First-principles data

* bare α-Al2O3(0001), surface Al atom (bonded to 3 O, and to S of the adsorbate; 0.3 Å above the adsorbate-free surface's top heavy atom) beside intact adsorbed MeSH, coverage 0.73 per nm²: r2SCAN ΔSCF on r2SCAN+rVV10 geometries (remark: its lab check passed, but had no case like this; its calibration, in a metal, may not carry over) E_B(Al 2p3/2) (adsorbate-free surface E_vac = 0, calibrated to one experimental line) 78.41 eV
* CN(ads) on NbSi2(10-12) with Si termination: rev-vdW-DF2 minimum adsorbate–surface C–Nb distance 2.11 Å, minimum adsorbate–surface N–Si distance 1.86 Å, minimum adsorbate–surface N–Nb distance 2.29 Å, intra-adsorbate C–N bond length 1.26 Å
* reaction CH2C* → CH2* + C* on Mo/Si-terminated tetragonal MoSi2(110): rev-vdW-DF2 (remark: this method missed its lab check) reaction barrier measured from the adsorbed reactant 1.87 eV
* clean TiN(100) slab versus an a-Si3N4 slab with mixed termination (4.3 NH2 + 4.3 NH per nm²), initial uptake of bis(ethylcyclopentadienyl)ruthenium after the inhibitor bis(dimethylamino)dimethylsilane (100 Pa; a layer with a one-molecule gap in each cell wherever it stays), under 10 Pa of precursor: transition-state theory on optB88-vdW//r2SCAN+rVV10 (no better than guessing on published processes) (remark: r2SCAN+rVV10 missed its lab check on sticking probabilities; first steps on ideal surfaces, not a film's selectivity; one patch of a glass that a learned potential made; the slab has a lower form; this approach missed its lab check on selectivity; uptake on Si3N4 is rough; uptake on TiN(100) is rough) base-10 logarithm of the TiN(100)-to-Si3N4 uptake rate ratio at 150 °C 14.9, base-10 logarithm of the TiN(100)-to-Si3N4 uptake rate ratio at 250 °C 12.1
* gas-phase dissociative ionization e⁻ + Ga(NEtMe)2 → Ga(NEtMe)⁺ + NEtMe + 2 e⁻: B2GP-PLYP-D3(BJ)//ωB97X-D3(BJ) (remark: not checked against measurements) reaction threshold energy from thermochemistry at 0 K 8.41 eV
* H2Se on clean Ru(0001), 0.99 intact molecules per nm²: r2SCAN+rVV10 (remark: at best metastable, as a reacted form is lower in r2SCAN+rVV10) slab deformation energy 0.05 eV, molecular deformation energy on adsorption 0.01 eV, ΔE_int of the deformed adsorbate and slab -1.27 eV, dispersion component of the adsorption energy from the nonlocal correlation functional -0.27 eV, ΔZPVE upon adsorption 0.05 eV, maximum harmonic frequency of the adsorbate 2251 cm^-1
* dissociation of adsorbed C2H5 into adsorbed CH3CH and H on the N/Ti-terminated TiN(100) surface: rev-vdW-DF2 C–H distance in the transition state, breaking bond 1.84 Å, imaginary frequency of the transition state (magnitude, rigid slab) 562 cm^-1, q_Bader(ads) at the TS -0.12 e, zero-point energy contribution to the forward activation barrier -0.11 eV
* 4H-SiC, complex of the N interstitial and a C interstitial, 4H polytype, charge 0, spin 1/2, about C1 symmetry, nucleus: C with 1 C at 1.43 Å and 3 Si at 1.85 to 1.90 Å, 1.43 Å from the atom with the most spin: r2SCAN on HSE06 geometries (remark: this charge is never the stable one) Voronoi spin population of the atom 0.059 electrons